Calculated properties

Q: What does r2SCAN-D4//ωB97X-D3(BJ) give for the gas-phase dissociation BPhCl2 → BPhCl + Cl (remark: not checked against measurements)?
A: The D_0 is 5.10 eV.

Task: estimate the r2SCAN-D4//ωB97X-D3(BJ) result for the gas-phase dissociation Mo(CO)5(SMe2) → Mo(CO)5 + Me2S (remark: not checked against measurements).
Answer: D_0 1.38 eV

Q: What does PBE0-D3(BJ)//ωB97X-D3(BJ) give for the gas-phase dissociation MgCp(tBu) → Mg(tBu) + Cp (remark: not checked against measurements)?
A: The D_0 is 3.40 eV.

Q: What does CCSD(T)//ωB97X-D3(BJ) give for the gas-phase dissociation ZrCpBr2 → ZrBr2 + Cp (remark: not checked against measurements)?
A: The D_0 is 4.94 eV.

Task: estimate the CCSD(T)//ωB97X-D3(BJ) result for the gas-phase dissociation SnMe2(NMe2) → SnMe2 + NMe2 (remark: not checked against measurements).
Answer: D_0 1.62 eV

Q: What does r2SCAN-D4//ωB97X-D3(BJ) give for the gas-phase dissociation PtCl2(cod) → PtCl(cod) + Cl (cod: 1,5-cyclooctadiene) (remark: not checked against measurements)?
A: The D_0 is 3.74 eV.

Q: What does B2GP-PLYP-D3(BJ)//ωB97X-D3(BJ) give for the gas-phase dissociation YPhCl2 → YPhCl + Cl (remark: not checked against measurements)?
A: The D_0 is 5.34 eV.

Task: estimate the r2SCAN-D4//ωB97X-D3(BJ) result for the gas-phase dissociation Mn(EtCp)(OH) → Mn(EtCp) + OH (remark: not checked against measurements).
Answer: D_0 4.05 eV